Q: What does PET-OMat-S (machine-learned potential) give for NaCuCl$_2$ [P4/mmm, tetragonal]?
A: The elastic constant C44 is 14.86 GPa.

Q: What does PBE+D3(BJ) give for InGaTe2 [P-6m2]?
A: The elastic constant C44 is 9.62 GPa and the Poisson's ratio (Hill average) is 0.248.

Task: estimate the PET-MAD-S 1.6 (machine-learned potential) result for Cu$_2$SnWO$_6$ [R$\bar{3}$, rhombohedral].
Answer: elastic constant C44 94.52 GPa, Poisson's ratio (Hill average) 0.321, longitudinal speed of sound in a polycrystal 6.225 km/s, transverse speed of sound in a polycrystal 3.198 km/s and elastic Debye temperature 480.2 K

Q: What does AM05 give for Pt$_3$Au [Pm$\bar{3}$m, cubic]?
A: The elastic constant C44 is 92.68 GPa, the Poisson's ratio (Hill average) is 0.384, the longitudinal speed of sound in a polycrystal is 3.979 km/s, the transverse speed of sound in a polycrystal is 1.729 km/s and the elastic Debye temperature is 233.3 K.

Q: What does SevenNet-0 (machine-learned potential) give for BaSnHf$_2$O$_6$ [P4/mmm, tetragonal]?
A: The elastic constant C44 is 66.95 GPa, the Poisson's ratio (Hill average) is 0.291, the longitudinal speed of sound in a polycrystal is 5.873 km/s, the transverse speed of sound in a polycrystal is 3.191 km/s and the elastic Debye temperature is 434.2 K.

Q: What does PET-OMat-S (machine-learned potential) give for Fe2Co3Ni3 [P4mm]?
A: The elastic constant C44 is 130.7 GPa.

Q: What does PET-OMat-S (machine-learned potential) give for InGaNAs [R3m, rhombohedral]?
A: The elastic constant C44 is 25.48 GPa.

Q: What does CHGNet 0.3.0 (machine-learned potential) give for L10 PdFe [P4/mmm] (remark: doubtful: it relaxed to a cell whose proportions differ from the given one's by over 8%)?
A: The elastic constant C44 is 33.39 GPa, the Poisson's ratio (Hill average) is 0.426, the longitudinal speed of sound in a polycrystal is 3.874 km/s, the transverse speed of sound in a polycrystal is 1.395 km/s and the elastic Debye temperature is 196.3 K.

Q: What does SevenNet-l3i5 (machine-learned potential) give for MgCdInGa$_3$O$_8$ [R3m, rhombohedral]?
A: The elastic constant C44 is 48.56 GPa.

Q: What does MACE-MPA-0 (machine-learned potential) give for Bi2TiAlO6 [P4/mmm]?
A: The elastic constant C44 is 92.97 GPa, the Poisson's ratio (Hill average) is 0.289, the longitudinal speed of sound in a polycrystal is 5.630 km/s, the transverse speed of sound in a polycrystal is 3.065 km/s and the elastic Debye temperature is 447.6 K.

Q: What does PET-OMAD-S (machine-learned potential) give for Ga$_3$B$_2$P$_3$Sb$_2$ [R3m, rhombohedral]?
A: The elastic constant C44 is 34.25 GPa.

Task: estimate the PBE result for NaHgSb [P63/mmc].
Answer: elastic constant C44 4.02 GPa, Poisson's ratio (Hill average) 0.337, longitudinal speed of sound in a polycrystal 2.330 km/s, transverse speed of sound in a polycrystal 1.156 km/s and elastic Debye temperature 123.7 K

Task: estimate the MACE-MPA-0+D3(BJ) (machine-learned potential) result for InAlO$_3$ [R$\bar{3}$, rhombohedral].
Answer: elastic constant C44 84.91 GPa, Poisson's ratio (Hill average) 0.299, longitudinal speed of sound in a polycrystal 7.327 km/s, transverse speed of sound in a polycrystal 3.923 km/s and elastic Debye temperature 593.5 K

Task: estimate the MACE-MPA-0+D3(BJ) (machine-learned potential) result for ordered Sn$_{0.5}$Si$_{0.5}$O$_2$ [I$\bar{4}$, tetragonal].
Answer: elastic constant C44 15.98 GPa, Poisson's ratio (Hill average) 0.242, longitudinal speed of sound in a polycrystal 3.710 km/s, transverse speed of sound in a polycrystal 2.165 km/s and elastic Debye temperature 274.0 K

Q: What does PET-OMAD-S (machine-learned potential) give for ordered In$_{0.75}$Al$_{0.25}$As [P3m1, trigonal]?
A: The elastic constant C44 is 22.13 GPa, the Poisson's ratio (Hill average) is 0.296, the Vickers hardness (empirical estimate) is 3.949 GPa, the longitudinal speed of sound in a polycrystal is 4.175 km/s, the transverse speed of sound in a polycrystal is 2.245 km/s and the elastic Debye temperature is 249.2 K.

Q: What does PET-OMat-S (machine-learned potential) give for PtAuSn$_2$ [P$\bar{3}$m1, trigonal]?
A: The elastic constant C44 is 25.42 GPa, the Poisson's ratio (Hill average) is 0.391, the longitudinal speed of sound in a polycrystal is 3.177 km/s, the transverse speed of sound in a polycrystal is 1.344 km/s and the elastic Debye temperature is 161.0 K.

Task: estimate the PBEsol result for B2 MgLi [Pm-3m].
Answer: elastic constant C44 29.30 GPa

Task: estimate the MACE-MPA-0+D3(BJ) (machine-learned potential) result for WMoSe$_2$Te$_2$ [P$\bar{6}$m2, hexagonal].
Answer: elastic constant C44 18.80 GPa and Poisson's ratio (Hill average) 0.270

Q: What does MACE-MPA-0 (machine-learned potential) give for Cs2NiO2 [I4/mmm]?
A: The elastic constant C44 is 10.83 GPa, the Poisson's ratio (Hill average) is 0.301, the longitudinal speed of sound in a polycrystal is 2.989 km/s, the transverse speed of sound in a polycrystal is 1.594 km/s and the elastic Debye temperature is 175.6 K.

Q: What does MACE-MPA-0 (machine-learned potential) give for chromium monocarbide [P$\bar{6}$m2, hexagonal] (on the lattice of WC)?
A: The elastic constant C44 is 28.48 GPa, the Poisson's ratio (Hill average) is 0.262, the longitudinal speed of sound in a polycrystal is 6.048 km/s, the transverse speed of sound in a polycrystal is 3.437 km/s and the elastic Debye temperature is 523.9 K.

Task: estimate the PBEsol result for palladium.
Answer: elastic constant C44 77.80 GPa, transverse speed of sound in a polycrystal 2.109 km/s and elastic Debye temperature 290.1 K
Experiment gives it a C44 of 71.6 GPa (single crystal, 298 K), a transverse speed of sound of 2.005 km/s (cubic, 0 K) and a Debye temperature of 274 K (fcc).

Task: estimate the PET-OMat-S (machine-learned potential) result for K$_2$SnWO$_6$ [P4/mmm, tetragonal].
Answer: elastic constant C44 76.86 GPa, Poisson's ratio (Hill average) 0.224, longitudinal speed of sound in a polycrystal 6.630 km/s, transverse speed of sound in a polycrystal 3.956 km/s and elastic Debye temperature 548.0 K

Task: estimate the PBEsol result for TiRu$_2$Al [Fm$\bar{3}$m, cubic] (on the lattice of TiNi2Al).
Answer: elastic constant C44 138.2 GPa, Poisson's ratio (Hill average) 0.327, longitudinal speed of sound in a polycrystal 7.502 km/s, transverse speed of sound in a polycrystal 3.801 km/s and elastic Debye temperature 548.4 K

Task: estimate the WC result for gold.
Answer: elastic constant C44 35.10 GPa, Poisson's ratio (Hill average) 0.435, longitudinal speed of sound in a polycrystal 3.286 km/s, transverse speed of sound in a polycrystal 1.113 km/s and elastic Debye temperature 146.2 K
As measured, it has a C44 of 41.95 GPa (single crystal, 293 K, adiabatic), a Poisson's ratio of 0.44 (annealed), a longitudinal speed of sound of 3240 m/s (293 K, hard drawn), a transverse speed of sound of 1200 m/s, or 1.2 km/s (293 K, hard-drawn) and a Debye temperature of 170 K (approximate).

Task: estimate the PBEsol result for Ni$_3$Pt [Pm$\bar{3}$m, cubic] (on the lattice of Ni3Fe).
Answer: elastic constant C44 198.7 GPa, largest spin moment on one atom 0.490 μB, Poisson's ratio (Hill average) 0.333, longitudinal speed of sound in a polycrystal 6.155 km/s, transverse speed of sound in a polycrystal 3.083 km/s and elastic Debye temperature 468.6 K

Task: estimate the PET-MAD-S 1.6 (machine-learned potential) result for ordered Zn$_{0.5}$Hg$_{0.5}$Te [P3m1, trigonal].
Answer: elastic constant C44 10.21 GPa, Poisson's ratio (Hill average) 0.351, longitudinal speed of sound in a polycrystal 2.994 km/s, transverse speed of sound in a polycrystal 1.433 km/s and elastic Debye temperature 151.3 K

Task: estimate the PBEsol result for tetramanganese nitride [Pm$\bar{3}$m, cubic] (remark: doubtful).
Answer: elastic constant C44 138.8 GPa and largest spin moment on one atom 3.048 μB
As measured, it has an ordered moment of 0.9 μB (for Mn, face-centre Mn site, antiparallel to corner Mn).

Task: estimate the SevenNet-0 (machine-learned potential) result for ZrVN2 [P-6m2].
Answer: elastic constant C44 69.19 GPa, Poisson's ratio (Hill average) 0.349, longitudinal speed of sound in a polycrystal 7.619 km/s, transverse speed of sound in a polycrystal 3.671 km/s and elastic Debye temperature 561.6 K

Q: What does LDA give for molybdenum?
A: The elastic constant C44 is 108.3 GPa, the Poisson's ratio (Hill average) is 0.312, the longitudinal speed of sound in a polycrystal is 6.701 km/s, the transverse speed of sound in a polycrystal is 3.505 km/s and the elastic Debye temperature is 472.0 K.
In the lab, it shows a C44 of 109 GPa (single crystal, 293 K), a Poisson's ratio of 0.293 (fiber), a longitudinal speed of sound of 6475 m/s (293 K), a transverse speed of sound of 3505 m/s (293 K) and a Debye temperature of 459 K (b.c.c., 0 K).

Task: estimate the MACE-MPA-0 (machine-learned potential) result for PdFe$_2$Co [P3m1, trigonal].
Answer: elastic constant C44 38.45 GPa, Poisson's ratio (Hill average) 0.379, longitudinal speed of sound in a polycrystal 4.952 km/s, transverse speed of sound in a polycrystal 2.189 km/s and elastic Debye temperature 313.4 K

Q: What does PET-MAD-S 1.6+D3(BJ) (machine-learned potential) give for ZrSiC$_2$ [P6$_3$mc, hexagonal]?
A: The elastic constant C44 is 55.37 GPa.

Q: What does MACE-MPA-0 (machine-learned potential) give for Mg2SnHfO6 [R3]?
A: The elastic constant C44 is 67.54 GPa, the Poisson's ratio (Hill average) is 0.284, the longitudinal speed of sound in a polycrystal is 6.321 km/s, the transverse speed of sound in a polycrystal is 3.472 km/s and the elastic Debye temperature is 506.6 K.